At the r2SCAN ΔSCF on r2SCAN+rVV10 geometries level, an O atom (bonded to C, and to Hf of the surface) of intact adsorbed benzaldehyde on amorphous HfO2 surface with OH at an areal density of 6.7 nm⁻² (coverage 0.84 per nm²) (remark: not checked against measurements; one small patch, and a learned potential made the glass) shows a core-level O 1s binding-energy shift (relative to O bonded to C in gaseous benzaldehyde) of -0.29 eV, an initial-state part of the O 1s shift (relative to O bonded to C in gaseous benzaldehyde) of 1.07 eV and a final-state (screening) part of the O 1s shift (relative to O bonded to C in gaseous benzaldehyde) of -1.36 eV.
According to LAK ΔSCF on r2SCAN geometries, an O atom (of a hydroxyl; neighbours Ga at 1.87 Å (which has 4 O), In at 2.26 Å (6 O); H at 0.983 Å; 0.98 Å from the defect) at interstitial H (charge +1; as a hydroxyl; nearest metals Ga at 2.4 Å, Ga at 2.6 Å, In at 2.7 Å, In at 2.8 Å and Ga at 2.9 Å) in a-InGaZnO4 model prepared by cooling at 270 K/ps (remark: a learned potential made the glass; without the cell's charged background, about 0.2 eV higher per unit of positive charge) has an O 1s core-level binding energy shift relative to the O average in the defect-free film of 2.13 eV.